DFT results

We ran r2SCAN+rVV10 on CdIn5S8 [F-43m, #216] and found that its formation energy from the elements is -0.75 eV atom⁻¹.